Calculated properties

When Ga2MoWO8F2 (space group P-4m2) (-0.8% uniaxial strain along [100]) is calculated with HSE06 hybrid DFT, the volume is 13.2 Å³ per atom. We ran r2SCAN meta-GGA on MgHgZn2Se4 (space group I-42m) and found that its hole mass (harmonic mean over directions) is 0.312 m_e. When Zn2ScAl3O8 (space group R-3m) (on the lattice of Zn2ScGa3O8) is calculated with HSE06 hybrid DFT, the mean distance to the nearest neighbour is 1.977 Å and the mean distance from the Al site to its 6 nearest neighbours is 1.967 Å. When antiperovskite Sr3SnO (space group Pm-3m) (+1.6% uniaxial strain along [001], other dimensions held) is calculated with optPBE-vdW, the energy relative to the unstrained cell is 1.710 meV/atom and the uniaxial stress, positive in tension is 1.338 GPa. We ran r2SCAN meta-GGA on LaZnHfAs3 (space group P2_1/m) and found that its lattice constant a is 8.075 Å, its lattice constant b is 3.972 Å, its lattice constant c is 8.932 Å, its density is 7.300 g/cm³, its mean distance to the nearest neighbour is 2.642 Å and its β of the conventional cell is 105.3 °. When MgTiO3 (space group Cmc2_1) is calculated with SCAN+rVV10 (remark: doubtful), the mean electron mass is 2.11 electron masses. We ran MS1 on Ta3NbAsBi3 (space group Cm) and found that its density of states within about 0.2 eV of the Fermi level is 0.328 states/eV per atom. When KHS (space group P2_1/m) is calculated with r2SCAN meta-GGA (remark: without LO-TO splitting), the top optical phonon is 2651 cm⁻¹. We ran PET-OMat-S+D3(BJ) (machine-learned potential) on In2Sb2S3Se3 (space group R3m) (+2% biaxial strain in the (0001) plane, other dimensions held) and found that its energy relative to the unstrained cell is 7.363 meV/atom and its mean in-plane stress, positive in tension is 2.340 GPa. When Mg2SeTe (space group P3m1) (-0.5% biaxial strain in the (0001) plane) is calculated with CHGNet 0.3.0 (machine-learned potential), the energy relative to the unstrained cell is 0.149 meV/atom and the mean in-plane stress, positive in tension is -0.161 GPa. When Cd4S2SeTe (space group R3m) is calculated with BEEF-vdW, the calculated band gap is 0.00 eV. When YPt3P (space group P4mm) (-3% biaxial strain in the (001) plane) is calculated with r2SCAN meta-GGA (remark: without LO-TO splitting), the top optical phonon is 449 cm⁻¹. We ran DFT-LDA on Sr3N2 (space group P-3m1) and found that its density of states within about 0.2 eV of the Fermi level is 0.828 states/eV per atom. We ran DFT-LDA on Hf3ZnAl3Si2 (space group P-62m) and found that its density of states within about 0.2 eV of the Fermi level is 0.505 states/eV per atom. We ran PBEsol+SOC on CsSnH (space group P21/m) and found that its mean electron mass is 0.18 electron masses. When Cs4Li4Te3S (space group I4mm) is calculated with PET-MAD-S 1.6 (machine-learned potential), the lowest optical phonon at the zone centre (negative if imaginary) is 36.70 cm⁻¹. When ZrRh2Cu (space group P4/mmm) is calculated with DFT (PBEsol), the volume is 14.5 Å³ per atom. When MgRhZn (space group I4mm) is calculated with DFT (PBEsol) (remark: without LO-TO splitting), the top optical phonon is 294 cm⁻¹. We ran r2SCAN+D3(BJ) on Mg2SeI2 (space group P-3m1) and found that its energy of formation is -1.45 eV per atom. We ran DFT (PBEsol) on Sn7Ge6Pb3 (space group Pm) and found that its energy of formation is 0.12 eV per atom. We ran r2SCAN meta-GGA on LaRu2Ga2C (space group P4/mmm) and found that its density is 8.481 g/cm³, its mean distance to the nearest neighbour is 2.361 Å, its lattice constant a is 4.117 Å, its lattice constant c is 5.688 Å and its mean distance from the Ga site to its 5 nearest neighbours is 2.580 Å. When PtHg5 (space group Cmmm) is calculated with HSE06 hybrid DFT (remark: doubtful: it relaxed to a cell whose proportions differ from the given one's by over 8%), the calculated band gap is 0.00 eV. When TaNb2N3 (space group P6_3/mmc) is calculated with r2SCAN meta-GGA, the density of states within about 0.4 eV of the Fermi level is 0.194 states/eV per atom. We ran r2SCAN meta-GGA on CaZrSb2 (space group Cm) and found that its density of states within about 0.4 eV of the Fermi level is 0.288 states/eV per atom.